Computed values

| formula | symmetry | case | functional | calculated band gap [eV] |
|---|---|---|---|---|
| BaSrZn2O2S2(0 1 0) | Amm2 | 9.6 Å slab | DFT (r2SCAN) | 2.44 |
| TiVSi4(0 1 0) | Amm2 | 5.2 Å slab | DFT (r2SCAN) | 0.00 |